{"formula": "Ga3TeSeS", "case": "Al_Ga center (next to 1 Ga, 1 S and 2 Te) in a sheet, 5.56% Al doping", "xc": "GGA-PBEsol", "remark": "doubtful", "ionisation energy [eV]": 5.2}